Calculated properties

trigonal Ge₂Te₃ in #162 / optB86b-vdW / magnetization M 0.00 μB/atom
orthorhombic Zr₃Pd₄Ge₄ in #71 / GGA-PBEsol / magnetization M 0.00 μB/atom
orthorhombic BiMg₂VO₆ in #63 / r2SCAN+rVV10 / magnetization M 0.00 μB/atom
Cr2F5 in C2/c / r2SCAN+rVV10 / magnetization M 0.00 μB/atom
monoclinic NaGeTaO₅ in #15 / r2SCAN+rVV10 / magnetization M 0.00 μB/atom
Sr4Cu2O7 in P21/c / r2SCAN meta-GGA / magnetization M 0.00 μB/atom
Ca3Ni4As4 in Immm / r2SCAN meta-GGA / magnetization M 0.00 μB/atom
orthorhombic Ca₂YO₃ in #71 / r2SCAN meta-GGA / magnetization M 0.00 μB/atom
monoclinic ZnGeAsP in #9 / HSE06 hybrid DFT / magnetization M 0.00 μB/atom
HgCd3S4 in P-43m / r2SCAN+rVV10 / magnetization M 0.00 μB/atom
orthorhombic LiZnPO₄ in #33 / r2SCAN meta-GGA / magnetization M 0.00 μB/atom
tetragonal Sc₄OsPt₃ in #123 / r2SCAN meta-GGA / magnetization M 0.00 μB/atom